- 4H-SiC, O on the C site (O_C), 4H polytype, charge +1, spin 1/2, on the hexagonal site of C, about Cs symmetry, nucleus: C with 4 Si at 1.88 to 1.90 Å, 4.59 Å from the atom with the most spin, mean of 2 alike: PBEsol on HSE06 geometries isotropic ¹³C hyperfine coupling constant 19.6 MHz, ¹³C anisotropic hyperfine parameter b (A∥ = a + 2b) 0.91 MHz, Voronoi spin population of the atom 0.012 electrons